crystal & symmetry & theory & bare conduction-electron plasma energy Ep [eV] & smallest principal Drude plasma energy ħω_p [eV] & lowest volume plasmon energy Ep [eV] & LSPR quality factor −ε′/ε″ (λ = 633 nm) & solar absorptance at zero transmittance [%] & fraction of daylight transmitted by a 10-nm-thick film [%] \\
\hline
ZrCu7Al5 & Imm2 & r2SCAN meta-GGA & 4.66 & 4.05 & 16.26 & 0.16 & 37 & 23 \\